Calculated properties

HSE06 on r2SCAN geometries gives a Zn atom (bonded to 4 O; 3.59 Å from the defect) at an O vacancy (charge +2; the missing O was bonded to 3 In; nearest metals In at 2.3 Å, In at 2.5 Å, In at 2.7 Å, In at 3.2 Å and Ga at 3.5 Å) in a-InGaZnO4 cooled at a rate of 270 × 10¹² K/s (remark: such values missed their lab check; a learned potential made the glass) a quadrupole coupling C_Q of ⁶⁷Zn of 25.2 MHz.